Computed values

1. InAlO$_{3}$ (space group Pm$\bar{3}$m, no. 221): MACE-MPA-0 (machine-learned potential) wavenumber of the lowest-lying optical phonon at the Brillouin zone centre (negative if imaginary) -166.0 cm-1
2. Pt$_{3}$Bi$_{2}$ (space group P$\bar{3}$m1, no. 164): PBEsol computed energy band gap 0.00 eV